Q: What does PW91 give for Ti2TaNbRu4 [P4/mmm] (remark: doubtful)?
A: The N(E) within ~0.2 eV of EF is 0.888 states/eV per atom.

Task: estimate the LDA+SOC result for rock-salt vanadium nitride [Fm-3m].
Answer: N(E) within ~0.2 eV of EF 0.820 states/eV per atom and mean Fermi speed 4.497 10⁵ m/s

Q: What does GGA-PBEsol give for MoCr3Si4 [R3]?
A: The N(E) within ~0.2 eV of EF is 0.977 states/eV per atom.

Q: What does GGA-PBEsol give for Ti3AlO6 [R3]?
A: The N(E) within ~0.2 eV of EF is 0.588 states/eV per atom.

Q: What does rev-vdW-DF2 give for L11 NiCu (remark: doubtful)?
A: The N(E) within ~0.2 eV of EF is 0.788 states/eV per atom.

Task: estimate the GGA-PBE result for Sr5Zn4Al [P4/mmm].
Answer: N(E) within ~0.2 eV of EF 0.663 states/eV per atom

Q: What does GGA-PBE give for TaNbS5 [I4mm]?
A: The N(E) within ~0.2 eV of EF is 0.448 states/eV per atom.

Task: estimate the r²SCAN result for Ag2I3 [R-3c].
Answer: N(E) within ~0.2 eV of EF 1.083 states/eV per atom

Task: estimate the r²SCAN result for L12 Co3Pt.
Answer: N(E) within ~0.2 eV of EF 0.704 states/eV per atom, mean Fermi speed 4.028 10⁵ m/s, spin polarization P close to the Fermi level -73.76 % and largest single-site spin moment (m_max) 2.100 Bohr magnetons

Q: What does SCAN give for AuPd4 [R-3m] (constrained to the AuAg4 lattice)?
A: The N(E) within ~0.2 eV of EF is 1.740 states/eV per atom.

Q: What does GGA-PBE give for ZrW2TiSi4 [Pm] (biaxially strained by -1.5% in the (001) plane)?
A: The N(E) within ~0.2 eV of EF is 0.695 states/eV per atom, the energy relative to the unstrained structure is 6.672 meV/atom and the average in-plane stress (σxx + σyy)/2 (tensile > 0) is -4.601 GPa.

Task: estimate the GGA-PBEsol result for SbGaP2 [P3m1].
Answer: N(E) within ~0.2 eV of EF 0.371 states/eV per atom

Task: estimate the PBE+D3(BJ) result for SrCuSnO4 [I4mm] (constrained to the CaCuSnO4 lattice) (remark: doubtful).
Answer: N(E) within ~0.2 eV of EF 0.122 states/eV per atom

Q: What does GGA-PBE give for rock-salt indium nitride ((001) plane strained biaxially by -2.25%, remaining dimensions unchanged)?
A: The N(E) within ~0.2 eV of EF is 0.010 states/eV per atom, the energy relative to the unstrained structure is 16.05 meV/atom and the average in-plane stress (σxx + σyy)/2 (tensile > 0) is -9.361 GPa.

Task: estimate the GGA-PBE result for ZrPdSi2 [Pmc21].
Answer: N(E) within ~0.2 eV of EF 0.372 states/eV per atom

Q: What does GGA-PBEsol give for TaW3Si3Ge [Pmm2] (biaxially strained by -2.4% in the (100) plane)?
A: The N(E) within ~0.2 eV of EF is 0.555 states/eV per atom, the energy relative to the unstrained structure is 17.49 meV/atom and the average in-plane stress (σxx + σyy)/2 (tensile > 0) is -7.346 GPa.

Task: estimate the SCAN result for ordered Sn0.375Ge0.375Si0.25 [P3m1].
Answer: N(E) within ~0.2 eV of EF 0.048 states/eV per atom

Q: What does GGA-PBE give for Zr3CN [R3c] ((10-10) plane strained biaxially by +2%, remaining dimensions unchanged)?
A: The N(E) within ~0.2 eV of EF is 0.785 states/eV per atom, the energy relative to the unstrained structure is 15.01 meV/atom and the average in-plane stress (σxx + σyy)/2 (tensile > 0) is 7.737 GPa.

Task: estimate the SCAN result for ordered W0.5Mo0.5N [Pmm2].
Answer: N(E) within ~0.2 eV of EF 0.496 states/eV per atom and mean Fermi speed 5.814 10⁵ m/s

Task: estimate the GGA-PBEsol result for Zr3Mo2N5 [R-3m] (biaxially strained by -1.5% in the (0001) plane).
Answer: N(E) within ~0.2 eV of EF 0.459 states/eV per atom, energy relative to the unstrained structure 6.760 meV/atom and average in-plane stress (σxx + σyy)/2 (tensile > 0) -6.446 GPa

Q: What does r²SCAN give for TiMoSe2S2 [P-6m2] (biaxially strained by -2% in the (0001) plane)?
A: The N(E) within ~0.2 eV of EF is 0.174 states/eV per atom.

Task: estimate the DFT-LDA result for NbMoGe2Si2 [F222].
Answer: N(E) within ~0.2 eV of EF 0.470 states/eV per atom

Task: estimate the GGA-PBE result for Hf2Ti2NbN5 [Cm] (under uniaxial strain of +2% in the [001] direction).
Answer: N(E) within ~0.2 eV of EF 0.319 states/eV per atom

Q: What does GGA-PBEsol give for NiTi3 [R-3m] (on the lattice of NiAl3)?
A: The N(E) within ~0.2 eV of EF is 1.208 states/eV per atom, the mean Fermi speed is 2.504 10⁵ m/s, the free-carrier plasma energy averaged over all directions is 4.159 eV, the bare in-plane plasma frequency ωp,ab is 4.697 eV, the free-carrier plasma energy in the c direction is 2.784 eV and the direction-averaged ρλ is 8.244 10⁻¹⁶ Ω m².